Simulation summary

With PET-OMAD-S (machine-learned potential), we obtain for 4H-ZnS an energy relative to the R3m (form 1) structure of 0.70 meV/atom.